{"formula": "Ag2PbSnS4", "sg": "No. 12", "xc": "PBEsol", "d_min(Ag–first shell) [Å]": 2.630, "maximum first-shell bond length around silver [Å]": 2.727}
{"formula": "Na3Ag2Cl5", "sg": "C2/m", "xc": "PBE", "d_min(Ag–first shell) [Å]": 2.815, "maximum first-shell bond length around silver [Å]": 2.816}
{"formula": "AgCu4Al5", "sg": "No. 12", "xc": "r²SCAN", "d_min(Ag–first shell) [Å]": 2.651, "maximum first-shell bond length around silver [Å]": 2.735}
{"formula": "Mo2Ni3Ag3", "sg": "No. 6", "xc": "PBEsol", "d_min(Ag–first shell) [Å]": 2.610, "maximum first-shell bond length around silver [Å]": 2.930}
{"formula": "AgCu4", "sg": "No. 12", "xc": "r²SCAN", "d_min(Ag–first shell) [Å]": 2.630, "maximum first-shell bond length around silver [Å]": 2.682}
{"formula": "Au5Ag", "sg": "No. 10", "xc": "PBE", "d_min(Ag–first shell) [Å]": 2.905, "maximum first-shell bond length around silver [Å]": 2.959}